Relaxed structures from a DFT study of the reaction O-H* + Sn(OMe)4 → O-Sn(OMe)3* + MeOH (first ligand exchange) on hydroxylated α-Al2O3(0001), with 15.3 bridging OH per nm²

They can include metastable forms, forms that only their symmetry keeps from distorting, and reference structures, such as a clean host or a free molecule. Many lattices were held, and may come from another functional. Learned potentials proposed many of the starting structures, and made any amorphous part.

A free molecule (4 C, 12 H, 4 O and 1 Sn atoms), relaxed in r2SCAN+rVV10:
21
pbc="F F F"
Sn 0.025 -0.01 -0.005
C 2.757 0.152 -1.045
O 1.928 -0.469 -0.065
H 2.513 -0.189 -2.059
H 3.788 -0.135 -0.825
H 2.684 1.245 -1.015
C -1.33 2.516 -0.593
O -0.07 1.928 -0.277
H -2.017 2.487 0.262
H -1.813 2.026 -1.446
H -1.145 3.562 -0.851
C -1.545 -2.151 -1.243
O -1.117 -0.798 -1.386
H -1.997 -2.342 -0.264
H -2.297 -2.336 -2.015
H -0.718 -2.856 -1.392
C 0.111 -0.513 2.884
O -0.661 -0.69 1.698
H 0.17 0.542 3.177
H 1.128 -0.906 2.777
H -0.393 -1.063 3.683

A slab (49 Al, 4 C, 33 H, 88 O and 1 Sn atoms), relaxed in r2SCAN+rVV10 with the first 35 atoms held:
175
Lattice="12.5758 0 0 -6.2879 10.891 0 0 0 25" pbc="T T F"
Al 0.001 0 6
Al 8.085 1.556 6
Al 3.594 3.112 6
Al -0.897 4.668 6
Al 7.187 6.224 6
Al 2.696 7.78 6
Al -1.796 9.335 6
O 11.002 0.59 6.137
O 1.299 1.069 6.137
O 3.871 1.453 6.137
O 6.511 2.146 6.137
O 9.383 2.625 6.137
O -0.621 3.009 6.137
O 2.019 3.702 6.137
O 4.892 4.181 6.137
O 7.464 4.565 6.137
O -2.472 5.258 6.137
O 0.401 5.737 6.137
O 2.972 6.121 6.137
O 5.612 6.814 6.137
O -4.091 7.293 6.137
O -1.519 7.677 6.137
O 1.121 8.369 6.137
O 3.994 8.848 6.137
O 6.565 9.233 6.137
O -3.37 9.925 6.137
O -0.498 10.404 6.137
O 2.074 10.788 6.137
Al 5.39 1.038 7.002
Al 0.899 2.594 7.002
Al 8.984 4.149 7.002
Al 4.492 5.705 7.002
Al 0.001 7.261 7.002
Al -4.49 8.817 7.002
Al 3.594 10.373 7.002
Al 2.695 0.517 7.28
Al 10.78 2.074 7.28
Al 6.292 3.631 7.277
Al 1.796 5.188 7.276
Al -2.695 6.743 7.277
Al 5.391 8.299 7.281
Al 0.899 9.855 7.277
O 4.276 0.068 8.278
O 6.789 0.557 8.274
O 9.602 0.93 8.276
O -0.213 1.623 8.281
O 2.296 2.122 8.283
O 5.11 2.489 8.276
O 7.871 3.176 8.277
O 10.381 3.669 8.274
O 0.619 4.043 8.282
O 3.376 4.732 8.276
O 5.888 5.225 8.278
O 8.699 5.598 8.276
O -1.119 6.292 8.271
O 1.398 6.782 8.274
O 4.206 7.152 8.279
O 6.97 7.846 8.28
O -3.095 8.339 8.277
O -0.286 8.712 8.275
O 2.482 9.401 8.277
O 4.993 9.892 8.28
O -4.774 10.269 8.279
Al 8.091 1.551 9.149
Al 3.602 3.113 9.135
Al -0.905 4.668 9.143
Al 7.189 6.223 9.154
Al 2.693 7.78 9.151
Al -1.8 9.336 9.151
Al -6.284 10.89 9.156
Al 5.395 1.032 9.605
Al 0.899 2.595 9.613
Al 8.977 4.146 9.608
Al 4.495 5.709 9.601
Al -0.01 7.275 9.596
Al -4.495 8.815 9.612
Al 3.596 10.366 9.611
O 3.86 1.67 10.442
O 0.186 5.633 10.428
O 1.311 8.257 10.449
O 8.366 0.116 10.458
O 11.191 0.474 10.467
O 1.117 0.968 10.471
O 6.704 2.028 10.452
O 9.203 2.516 10.459
O -0.619 3.233 10.462
O 2.216 3.611 10.5
O 4.695 4.078 10.467
O 7.459 4.785 10.458
O -2.292 5.139 10.463
O 2.969 6.317 10.463
O 5.799 6.701 10.463
O 8.298 7.182 10.463
O -1.523 7.902 10.458
O 3.809 8.729 10.465
O 6.567 9.457 10.468
O -3.186 9.813 10.466
O -0.682 10.295 10.46
Al 1.73 5.213 11.326
Al 2.696 0.511 11.401
Al 10.783 2.07 11.385
Al 6.302 3.615 11.39
Al -2.695 6.738 11.385
Al 5.395 8.291 11.404
Al 0.907 9.846 11.383
Al 12.555 0.014 11.728
Al 8.069 1.571 11.718
Al 3.611 3.08 11.684
Al -0.923 4.68 11.715
Al 7.167 6.232 11.725
Al 2.681 7.79 11.726
Al -1.815 9.356 11.718
O 5.138 2.628 12.527
H 4.102 5.273 12.538
O 1.551 6.645 12.525
O 6.948 0.433 12.601
O 9.612 1.099 12.565
O -0.415 1.546 12.622
O 2.464 2.026 12.608
H 0.342 2.159 12.626
O 7.669 3.092 12.614
O -2.031 3.551 12.614
O 0.643 4.249 12.564
O 6.022 5.109 12.575
O 8.711 5.759 12.558
O -1.315 6.21 12.613
H -0.571 6.838 12.611
O 4.22 7.312 12.555
O 6.773 7.758 12.624
O -2.943 8.221 12.6
H 7.531 8.368 12.649
O -0.275 8.872 12.564
O 2.269 9.308 12.623
O 5.138 9.775 12.603
O -4.765 10.448 12.577
O -2.218 10.876 12.618
H 4.81 0.619 12.659
H 8.412 3.719 12.65
H 3.029 9.916 12.657
O 3.347 4.657 12.751
H 7.339 0.157 13.434
H 5.294 2.925 13.445
H -1.62 3.264 13.435
H -2.563 7.939 13.436
H 9.768 1.372 13.47
H 2.791 1.815 13.493
H 0.724 4.613 13.464
H 6.219 4.8 13.473
H 8.871 5.981 13.476
H 1.598 6.403 13.467
H 4.289 7.399 13.513
H -0.112 9.157 13.465
H 5.477 9.474 13.451
H -4.591 10.706 13.483
H 0.814 2.54 14.822
Sn 3.405 4.615 14.838
O 5.297 3.864 14.905
O 1.521 5.391 14.885
H 6.057 6.77 14.925
O 4.045 6.426 15.388
O 2.788 2.824 15.462
H 6.785 2.685 15.642
C 1.426 2.53 15.732
H 0.038 6.558 15.665
C 5.385 6.688 15.789
C 5.759 2.967 15.904
H 5.14 2.067 15.956
C 1.014 6.159 15.964
H 1.391 1.523 16.163
H 1.682 6.991 16.21
H 5.383 7.647 16.32
H 0.981 3.223 16.455
H 5.782 5.924 16.465
H 5.771 3.437 16.896
H 0.87 5.546 16.864

A slab (49 Al, 4 C, 33 H, 88 O and 1 Sn atoms), relaxed in r2SCAN+rVV10 with the first 35 atoms held:
175
Lattice="12.5758 0 0 -6.2879 10.891 0 0 0 25" pbc="T T F"
Al 0.001 0 6
Al 8.085 1.556 6
Al 3.594 3.112 6
Al -0.897 4.668 6
Al 7.187 6.224 6
Al 2.696 7.78 6
Al -1.796 9.335 6
O 11.002 0.59 6.137
O 1.299 1.069 6.137
O 3.871 1.453 6.137
O 6.511 2.146 6.137
O 9.383 2.625 6.137
O -0.621 3.009 6.137
O 2.019 3.702 6.137
O 4.892 4.181 6.137
O 7.464 4.565 6.137
O -2.472 5.258 6.137
O 0.401 5.737 6.137
O 2.972 6.121 6.137
O 5.612 6.814 6.137
O -4.091 7.293 6.137
O -1.519 7.677 6.137
O 1.121 8.369 6.137
O 3.994 8.848 6.137
O 6.565 9.233 6.137
O -3.37 9.925 6.137
O -0.498 10.404 6.137
O 2.074 10.788 6.137
Al 5.39 1.038 7.002
Al 0.899 2.594 7.002
Al 8.984 4.149 7.002
Al 4.492 5.705 7.002
Al 0.001 7.261 7.002
Al -4.49 8.817 7.002
Al 3.594 10.373 7.002
Al 2.696 0.519 7.28
Al 10.78 2.075 7.28
Al 6.289 3.63 7.278
Al 1.796 5.186 7.278
Al -2.694 6.742 7.278
Al 5.39 8.299 7.279
Al 0.899 9.855 7.278
O 4.277 0.067 8.278
O 6.789 0.559 8.275
O 9.599 0.932 8.277
O -0.215 1.623 8.28
O 2.295 2.118 8.281
O 5.107 2.488 8.275
O 7.869 3.179 8.278
O 10.381 3.671 8.275
O 0.617 4.042 8.278
O 3.375 4.733 8.277
O 5.886 5.227 8.276
O 8.698 5.6 8.275
O -1.114 6.29 8.276
O 1.399 6.78 8.275
O 4.205 7.153 8.28
O 6.97 7.847 8.279
O -3.092 8.339 8.276
O -0.281 8.711 8.274
O 2.483 9.401 8.277
O 4.993 9.894 8.279
O -4.773 10.268 8.277
Al 3.596 3.11 9.146
Al -0.896 4.666 9.148
Al 7.186 6.223 9.147
Al 2.693 7.778 9.146
Al -1.79 9.335 9.149
Al 0.004 0.003 9.152
Al 8.086 1.554 9.151
Al 5.389 1.038 9.608
Al 0.897 2.596 9.615
Al 8.977 4.15 9.606
Al 4.482 5.701 9.601
Al 0.001 7.257 9.606
Al -4.486 8.821 9.604
Al 3.592 10.372 9.607
O 1.312 8.263 10.446
O 8.364 0.121 10.46
O 11.186 0.474 10.467
O 1.111 0.964 10.466
O 3.864 1.676 10.454
O 6.696 2.035 10.46
O 9.195 2.52 10.46
O -0.625 3.23 10.464
O 2.199 3.599 10.486
O 4.695 4.074 10.454
O 7.457 4.793 10.457
O -2.292 5.146 10.457
O 0.206 5.623 10.456
O 2.964 6.326 10.473
O 5.791 6.706 10.465
O 8.301 7.187 10.456
O -1.516 7.903 10.456
O 3.811 8.734 10.464
O 6.571 9.462 10.456
O -3.182 9.814 10.463
O -0.679 10.299 10.46
Al 2.697 0.513 11.396
Al 10.775 2.071 11.384
Al 6.282 3.634 11.387
Al 1.774 5.177 11.423
Al -2.689 6.747 11.376
Al 5.41 8.314 11.368
Al 0.91 9.85 11.382
Al 12.552 0.018 11.726
Al 8.058 1.583 11.719
Al 3.583 3.117 11.704
Al -0.936 4.686 11.709
Al 7.188 6.242 11.714
Al 2.672 7.786 11.704
Al -1.81 9.36 11.715
H 4.461 6.356 12.404
O 6.951 0.433 12.606
O 9.6 1.102 12.566
O -0.428 1.542 12.624
O 2.447 1.99 12.593
H 0.328 2.156 12.632
O 5.121 2.657 12.556
O 7.65 3.105 12.616
O 10.52 3.553 12.604
O 0.577 4.245 12.62
O 6.017 5.149 12.566
O 8.721 5.764 12.553
O -1.324 6.218 12.613
O 1.539 6.674 12.552
H -0.573 6.839 12.606
O 4.236 7.295 12.585
O 6.781 7.769 12.608
O -2.94 8.226 12.596
H 7.534 8.388 12.633
O -0.269 8.877 12.563
O 2.292 9.3 12.62
O 5.128 9.758 12.589
H 3.046 9.916 12.647
O -4.773 10.431 12.57
O -2.218 10.872 12.622
H 4.806 0.618 12.663
H 8.396 3.729 12.653
O 3.188 4.62 12.661
H 7.354 0.158 13.435
H -1.637 3.276 13.425
H -2.543 7.935 13.422
H 5.47 9.431 13.425
H 9.761 1.385 13.467
H 2.769 1.775 13.478
H 5.318 2.959 13.453
H 0.614 4.642 13.502
H 6.18 4.865 13.476
H 8.897 5.988 13.467
H 1.538 6.515 13.509
H -0.116 9.168 13.462
H -4.594 10.695 13.473
H 4.109 7.044 13.968
Sn 3.292 4.568 14.608
H 0.778 2.512 14.739
O 4.057 6.604 14.936
H 6.109 6.956 14.904
O 5.2 4.069 15.025
O 1.532 5.486 15.003
O 2.732 2.831 15.434
H 5.184 2.063 15.629
C 5.281 6.934 15.617
C 1.37 2.51 15.663
C 5.57 3.041 15.937
H 6.665 3.004 15.953
H 1.336 1.499 16.088
H 5.161 7.919 16.077
C 1.252 6.065 16.263
H 0.221 6.433 16.25
H 0.894 3.191 16.378
H 5.474 6.187 16.385
H 1.922 6.908 16.475
H 5.205 3.241 16.951
H 1.341 5.335 17.08

A slab (49 Al, 4 C, 33 H, 88 O and 1 Sn atoms), relaxed in r2SCAN+rVV10 with the first 35 atoms held:
175
Lattice="12.5758 0 0 -6.2879 10.891 0 0 0 25" pbc="T T F"
Al 0.001 0 6
Al 8.085 1.556 6
Al 3.594 3.112 6
Al -0.897 4.668 6
Al 7.187 6.224 6
Al 2.696 7.78 6
Al -1.796 9.335 6
O 11.002 0.59 6.137
O 1.299 1.069 6.137
O 3.871 1.453 6.137
O 6.511 2.146 6.137
O 9.383 2.625 6.137
O -0.621 3.009 6.137
O 2.019 3.702 6.137
O 4.892 4.181 6.137
O 7.464 4.565 6.137
O -2.472 5.258 6.137
O 0.401 5.737 6.137
O 2.972 6.121 6.137
O 5.612 6.814 6.137
O -4.091 7.293 6.137
O -1.519 7.677 6.137
O 1.121 8.369 6.137
O 3.994 8.848 6.137
O 6.565 9.233 6.137
O -3.37 9.925 6.137
O -0.498 10.404 6.137
O 2.074 10.789 6.137
Al 5.391 1.038 7.002
Al 0.899 2.594 7.002
Al 8.984 4.149 7.002
Al 4.492 5.705 7.002
Al 0.001 7.261 7.002
Al -4.491 8.817 7.002
Al 3.594 10.373 7.002
Al 2.695 0.517 7.28
Al 10.78 2.074 7.28
Al 6.291 3.631 7.277
Al 1.797 5.188 7.276
Al -2.695 6.743 7.277
Al 5.391 8.299 7.281
Al 0.9 9.855 7.277
O 4.276 0.068 8.278
O 6.789 0.557 8.274
O 9.602 0.93 8.276
O -0.212 1.622 8.281
O 2.296 2.121 8.283
O 5.11 2.489 8.276
O 7.871 3.176 8.277
O 10.381 3.669 8.274
O 0.62 4.043 8.282
O 3.377 4.732 8.276
O 5.888 5.225 8.278
O 8.699 5.598 8.276
O -1.118 6.292 8.27
O 1.398 6.782 8.274
O 4.206 7.152 8.279
O 6.97 7.846 8.28
O -3.095 8.339 8.276
O -0.285 8.712 8.275
O 2.482 9.401 8.276
O 4.993 9.892 8.279
O -4.774 10.269 8.279
Al 8.091 1.55 9.15
Al 3.602 3.114 9.135
Al -0.905 4.668 9.142
Al 7.189 6.223 9.154
Al 2.694 7.78 9.151
Al -1.8 9.336 9.151
Al -6.284 10.889 9.156
Al 5.395 1.032 9.605
Al 0.899 2.594 9.613
Al 8.978 4.146 9.608
Al 4.495 5.709 9.601
Al -0.01 7.275 9.596
Al -4.495 8.815 9.612
Al 3.597 10.366 9.611
O 3.86 1.671 10.443
O 0.186 5.633 10.427
O 1.311 8.257 10.449
O 8.367 0.116 10.458
O 11.191 0.474 10.466
O 1.117 0.968 10.47
O 6.704 2.027 10.453
O 9.203 2.515 10.459
O -0.618 3.233 10.462
O 2.216 3.612 10.499
O 4.696 4.078 10.467
O 7.459 4.785 10.458
O -2.292 5.139 10.462
O 2.969 6.317 10.462
O 5.799 6.7 10.463
O 8.299 7.182 10.462
O -1.522 7.902 10.458
O 3.809 8.729 10.465
O 6.567 9.457 10.468
O -3.186 9.812 10.466
O -0.681 10.295 10.459
Al 1.731 5.213 11.327
Al 2.696 0.511 11.402
Al 10.783 2.069 11.385
Al 6.302 3.615 11.389
Al -2.695 6.738 11.384
Al 5.395 8.29 11.406
Al 0.907 9.846 11.383
Al 12.556 0.014 11.728
Al 8.069 1.57 11.718
Al 3.611 3.08 11.683
Al -0.923 4.68 11.715
Al 7.167 6.232 11.725
Al 2.682 7.79 11.726
Al -1.814 9.356 11.718
O 5.138 2.63 12.529
H 4.097 5.276 12.538
O 1.551 6.645 12.523
O 6.95 0.432 12.603
O 9.612 1.099 12.565
O -0.415 1.546 12.621
O 2.463 2.027 12.607
H 0.342 2.159 12.624
O 7.67 3.092 12.613
O -2.031 3.551 12.614
H 8.414 3.718 12.648
O 0.642 4.25 12.566
O 6.023 5.108 12.579
O 8.712 5.76 12.558
O -1.315 6.21 12.612
H -0.57 6.838 12.611
O 4.22 7.311 12.553
O 6.773 7.757 12.625
O -2.942 8.221 12.6
O -0.275 8.874 12.566
O 2.27 9.308 12.623
O 5.138 9.775 12.604
O -4.765 10.448 12.577
O -2.218 10.877 12.618
H 4.809 0.619 12.659
O 3.344 4.658 12.748
H 7.531 8.368 12.65
H 3.03 9.916 12.655
H 7.347 0.151 13.432
H 5.291 2.935 13.444
H -1.622 3.265 13.435
H -2.556 7.937 13.434
H 9.768 1.371 13.469
H 2.779 1.82 13.496
H 0.72 4.621 13.464
H 6.235 4.797 13.472
H 8.873 5.984 13.475
H 1.6 6.402 13.466
H 4.296 7.387 13.512
H -0.12 9.171 13.464
H 5.478 9.475 13.451
H -4.59 10.705 13.483
H 0.779 2.573 14.801
Sn 3.398 4.614 14.838
O 5.28 3.846 14.924
O 1.525 5.415 14.883
H 6.087 6.718 14.935
O 4.063 6.423 15.369
O 2.75 2.833 15.46
H 0.087 6.661 15.626
C 1.381 2.56 15.718
H 6.757 2.67 15.689
H 5.129 1.944 15.776
C 5.4 6.671 15.789
C 5.697 2.875 15.875
C 1.027 6.202 15.954
H 1.327 1.555 16.153
H 1.734 6.991 16.23
H 5.406 7.644 16.294
H 0.939 3.263 16.432
H 5.77 5.917 16.491
H 0.816 5.589 16.84
H 5.586 3.237 16.905

A slab (49 Al, 4 C, 33 H, 88 O and 1 Sn atoms), relaxed in r2SCAN+rVV10 with the first 35 atoms held:
175
Lattice="12.5758 0 0 -6.2879 10.891 0 0 0 25" pbc="T T F"
Al 0.001 0 6
Al 8.085 1.556 6
Al 3.594 3.112 6
Al -0.897 4.668 6
Al 7.187 6.224 6
Al 2.696 7.78 6
Al -1.796 9.335 6
O 11.002 0.59 6.137
O 1.299 1.069 6.137
O 3.871 1.453 6.137
O 6.511 2.146 6.137
O 9.383 2.625 6.137
O -0.621 3.009 6.137
O 2.019 3.702 6.137
O 4.892 4.181 6.137
O 7.464 4.565 6.137
O -2.472 5.258 6.137
O 0.401 5.737 6.137
O 2.972 6.121 6.137
O 5.612 6.814 6.137
O -4.091 7.293 6.137
O -1.519 7.677 6.137
O 1.121 8.369 6.137
O 3.994 8.848 6.137
O 6.565 9.233 6.137
O -3.37 9.925 6.137
O -0.498 10.404 6.137
O 2.074 10.789 6.137
Al 5.391 1.038 7.002
Al 0.899 2.594 7.002
Al 8.984 4.149 7.002
Al 4.492 5.705 7.002
Al 0.001 7.261 7.002
Al -4.491 8.817 7.002
Al 3.594 10.373 7.002
Al 2.695 0.519 7.277
Al 10.781 2.076 7.281
Al 6.29 3.631 7.278
Al 1.797 5.185 7.28
Al -2.694 6.741 7.279
Al 5.393 8.298 7.277
Al 0.898 9.855 7.275
O 4.272 0.068 8.27
O 6.789 0.56 8.276
O 9.595 0.93 8.28
O -0.214 1.624 8.277
O 2.296 2.116 8.276
O 5.105 2.489 8.277
O 7.871 3.178 8.278
O 10.382 3.669 8.28
O 0.617 4.045 8.278
O 3.378 4.735 8.279
O 5.89 5.224 8.275
O 8.703 5.597 8.277
O -1.111 6.289 8.28
O 1.399 6.786 8.282
O 4.21 7.155 8.277
O 6.972 7.843 8.277
O -3.094 8.337 8.273
O -0.279 8.711 8.279
O 2.48 9.402 8.275
O 4.99 9.892 8.276
O -4.774 10.266 8.275
Al 0.003 0.001 9.15
Al 7.192 6.218 9.15
Al 2.701 7.782 9.135
Al -1.802 9.334 9.141
Al 8.083 1.558 9.155
Al 3.59 3.111 9.152
Al -0.894 4.666 9.157
Al 5.382 1.051 9.596
Al 0.896 2.594 9.611
Al 8.986 4.144 9.611
Al 4.494 5.698 9.606
Al 0.002 7.26 9.612
Al -4.495 8.814 9.607
Al 3.598 10.377 9.601
O 11.194 0.484 10.449
O -0.71 10.303 10.426
O 8.358 0.095 10.472
O 1.114 0.96 10.46
O 3.868 1.677 10.46
O 6.702 2.031 10.458
O 9.197 2.506 10.467
O -0.618 3.234 10.467
O 2.204 3.589 10.468
O 4.709 4.071 10.462
O 7.468 4.784 10.461
O -2.285 5.143 10.468
O 0.217 5.631 10.466
O 2.965 6.334 10.453
O 5.803 6.695 10.454
O 8.303 7.184 10.46
O -1.519 7.9 10.455
O 1.326 8.281 10.477
O 3.797 8.738 10.465
O 6.562 9.454 10.453
O -3.19 9.807 10.463
Al 0.836 9.87 11.319
Al 2.692 0.512 11.384
Al 10.789 2.071 11.399
Al 6.298 3.622 11.384
Al 1.794 5.176 11.414
Al -2.691 6.739 11.385
Al 5.405 8.288 11.38
Al 12.555 0.013 11.717
Al 8.081 1.565 11.737
Al 3.575 3.13 11.717
Al -0.919 4.686 11.729
Al 7.17 6.242 11.718
Al 2.712 7.741 11.685
Al -1.818 9.348 11.713
O 6.956 0.41 12.541
O 9.626 1.099 12.546
O 4.24 7.304 12.549
O -0.248 8.903 12.53
O 5.099 9.786 12.531
H 3.227 9.909 12.518
H 4.801 0.632 12.606
O -0.415 1.533 12.625
O 2.448 1.994 12.601
O 5.116 2.646 12.571
O 7.66 3.085 12.63
O -2.049 3.556 12.601
O 0.622 4.222 12.581
O 3.171 4.645 12.623
O 6.051 5.101 12.606
O 8.709 5.773 12.57
O -1.314 6.218 12.621
O 1.542 6.698 12.568
H -0.56 6.835 12.62
O 6.763 7.765 12.613
O -2.923 8.22 12.619
O -4.77 10.424 12.559
O -2.215 10.876 12.614
H 0.343 2.144 12.655
H 8.425 3.688 12.663
H 3.905 5.283 12.659
H 7.5 8.399 12.655
O 2.447 9.323 12.734
H 2.833 1.71 13.434
H -1.712 3.249 13.446
H 6.461 4.823 13.43
H -2.497 7.922 13.428
H -0.101 9.218 13.444
H 6.848 0.233 13.483
H 9.799 1.079 13.494
H 5.259 2.961 13.466
H 0.801 4.483 13.485
H 8.86 6.066 13.47
H 1.659 6.633 13.527
H 4.469 7.542 13.459
H 5.188 9.499 13.453
H -4.626 10.666 13.475
Sn 2.462 9.292 14.816
H 7.924 1.73 14.89
O 0.509 9.848 14.92
O 4.408 8.733 14.958
H 3.475 6.067 15.067
O 9.334 0.244 15.334
O 1.898 7.428 15.297
H -1.407 9.754 15.617
H 5.53 10.358 15.64
C 8.443 1.274 15.743
C 2.796 6.462 15.832
H 6.281 8.74 15.76
H -0.462 8.255 15.855
C -0.42 9.349 15.872
C 5.344 9.3 15.862
H 9.045 2.049 16.231
H 2.19 5.634 16.217
H 7.691 0.922 16.457
H 3.401 6.859 16.654
H 5.009 9.23 16.904
H -0.169 9.671 16.89

A slab (49 Al, 4 C, 33 H, 88 O and 1 Sn atoms), relaxed in r2SCAN+rVV10 with the first 35 atoms held:
175
Lattice="12.5758 0 0 -6.2879 10.891 0 0 0 25" pbc="T T F"
Al 0.001 0 6
Al 8.085 1.556 6
Al 3.594 3.112 6
Al -0.897 4.668 6
Al 7.187 6.224 6
Al 2.696 7.78 6
Al -1.796 9.335 6
O 11.002 0.59 6.137
O 1.299 1.069 6.137
O 3.871 1.453 6.137
O 6.511 2.146 6.137
O 9.383 2.625 6.137
O -0.621 3.009 6.137
O 2.019 3.702 6.137
O 4.892 4.181 6.137
O 7.464 4.565 6.137
O -2.472 5.258 6.137
O 0.401 5.737 6.137
O 2.972 6.121 6.137
O 5.612 6.814 6.137
O -4.091 7.293 6.137
O -1.519 7.677 6.137
O 1.121 8.369 6.137
O 3.994 8.848 6.137
O 6.565 9.233 6.137
O -3.37 9.925 6.137
O -0.498 10.404 6.137
O 2.074 10.789 6.137
Al 5.391 1.038 7.002
Al 0.899 2.594 7.002
Al 8.984 4.149 7.002
Al 4.492 5.705 7.002
Al 0.001 7.261 7.002
Al -4.491 8.817 7.002
Al 3.594 10.373 7.002
Al 2.695 0.517 7.28
Al 10.781 2.074 7.28
Al 6.291 3.631 7.277
Al 1.796 5.187 7.277
Al -2.695 6.743 7.278
Al 5.391 8.299 7.28
Al 0.899 9.855 7.277
O 4.276 0.067 8.277
O 6.789 0.557 8.274
O 9.601 0.93 8.276
O -0.213 1.623 8.28
O 2.296 2.121 8.282
O 5.11 2.489 8.277
O 7.871 3.177 8.277
O 10.381 3.67 8.274
O 0.62 4.044 8.283
O 3.379 4.732 8.277
O 5.888 5.224 8.28
O 8.699 5.599 8.277
O -1.117 6.291 8.274
O 1.398 6.781 8.273
O 4.206 7.151 8.277
O 6.97 7.846 8.279
O -3.095 8.339 8.276
O -0.285 8.712 8.275
O 2.481 9.401 8.275
O 4.993 9.893 8.278
O -4.774 10.268 8.278
Al 8.09 1.552 9.149
Al 3.6 3.112 9.136
Al -0.902 4.667 9.148
Al 2.694 7.78 9.144
Al 0.004 0 9.154
Al 7.188 6.223 9.154
Al -1.801 9.335 9.151
Al 5.395 1.032 9.604
Al 0.9 2.597 9.614
Al 8.98 4.148 9.608
Al 4.493 5.706 9.604
Al -0.01 7.272 9.598
Al -4.495 8.815 9.612
Al 3.596 10.368 9.608
O 3.862 1.668 10.444
O 0.194 5.638 10.443
O 1.31 8.255 10.448
O 8.365 0.117 10.459
O 11.19 0.474 10.465
O 1.116 0.966 10.467
O 6.705 2.029 10.453
O 9.203 2.517 10.46
O -0.62 3.234 10.458
O 2.218 3.613 10.492
O 4.697 4.071 10.474
O 7.461 4.787 10.458
O -2.289 5.139 10.464
O 2.967 6.315 10.462
O 5.799 6.702 10.46
O 8.298 7.183 10.463
O -1.524 7.901 10.457
O 3.807 8.731 10.456
O 6.566 9.456 10.468
O -3.187 9.811 10.467
O -0.682 10.296 10.46
Al 2.694 0.509 11.406
Al 10.785 2.071 11.384
Al 6.309 3.623 11.385
Al 1.738 5.212 11.353
Al -2.693 6.736 11.387
Al 5.392 8.292 11.402
Al 0.904 9.848 11.382
Al 12.556 0.014 11.724
Al 8.072 1.572 11.716
Al 3.599 3.075 11.683
Al -0.921 4.681 11.723
Al 7.166 6.237 11.725
Al 2.677 7.791 11.706
Al -1.816 9.348 11.717
O 5.143 2.635 12.521
O 4.218 7.316 12.54
O 6.946 0.438 12.606
H 4.824 0.593 12.637
O 9.611 1.099 12.565
O -0.413 1.545 12.615
O 2.461 2.015 12.599
H 0.344 2.159 12.612
O 7.663 3.09 12.617
O -2.03 3.547 12.616
O 0.644 4.24 12.55
O 6.01 5.109 12.561
H 4.097 5.248 12.569
O 8.707 5.757 12.559
O -1.322 6.207 12.616
O 1.567 6.649 12.568
H -0.564 6.818 12.644
O 6.769 7.759 12.627
O -2.943 8.217 12.602
O -0.272 8.872 12.557
O 2.272 9.309 12.619
O 5.136 9.777 12.603
H 3.033 9.916 12.649
O -4.768 10.445 12.581
O -2.216 10.867 12.619
H 8.403 3.72 12.665
O 3.328 4.639 12.748
H 7.526 8.371 12.656
H 7.352 0.148 13.428
H 5.376 2.702 13.448
H -1.621 3.263 13.438
H -2.558 7.931 13.436
H 5.488 9.476 13.445
H 9.767 1.378 13.469
H 2.807 1.853 13.496
H 0.753 4.465 13.493
H 6.161 4.852 13.48
H 8.872 5.981 13.475
H 1.895 6.538 13.48
H 4.227 7.436 13.495
H -0.103 9.125 13.466
H -4.6 10.738 13.479
H 0.644 2.397 14.841
Sn 3.293 4.502 14.841
H 5.936 6.638 14.833
O 2.983 6.507 14.932
O 3.489 2.514 15.081
H 4.67 0.85 15.198
O 1.327 4.343 15.208
O 5.231 4.72 15.308
H 5.533 2.372 15.558
C 0.692 3.147 15.64
H 2.041 8.175 15.627
C 4.586 1.834 15.675
C 5.794 5.969 15.692
H -0.33 3.41 15.939
C 2.274 7.16 15.97
H 6.775 5.761 16.136
H 1.338 6.645 16.211
H 5.187 6.492 16.439
H 1.199 2.697 16.5
H 4.416 1.689 16.75
H 2.877 7.241 16.885
